Task: estimate the DFT-HSE06 result for the Bi_La defect in A-La₂O₃ (charge +1, spin 1/2, about C3v symmetry, nucleus: La with 7 O at 2.35 to 2.74 Å, 3.58 Å from the atom with the most spin, mean of 3 alike) (remark: this charge is never the stable one; the isotropic part lacks core polarization).
Answer: principal ¹³⁹La hyperfine value (smallest in size) -3.85 MHz, principal ¹³⁹La hyperfine value (middle in size) -4.35 MHz and principal ¹³⁹La hyperfine value (largest in size) -4.46 MHz